First-principles data

Al substituting for Si at the coincidence interface of Si-terminated CoSi2(111) with N-terminated WC-type TaN(0001), one solute atom per 0.86 nm², matched at 7:12 surface cells, rotated by 10.9°, TaN strained by -2.2% and -2.2% by RPBE (remark: not checked against measurements; an idealized interface, with no sites tried inside the TaN; a lower structure may exist; the clean interface may be only metastable) => segregation energy from a substitutional site in bulk CoSi2 (negative if bound) (most stable site) -0.80 eV